Computed values

[evGW@r2SCAN] triclinic NiK4P2S8 (P-1): calculated energy band gap = 4.3 eV
[DSH] tetragonal ordered ZnS0.8Te0.2 (I-4m2): calculated energy band gap = 2.4 eV